Simulation summary

According to r2SCAN+U, Bi$_2$CoTiO$_6$ [P2$_1$/c, #14] has a size of the spin moment per cobalt atom with spin-orbit interaction included of 2.61 Bohr magnetons. At the r2SCAN+U level, K$_3$PaNp$_2$O$_9$ [C2, #5] shows a size of the spin moment per neptunium atom with spin-orbit interaction included of 1.64 Bohr magnetons.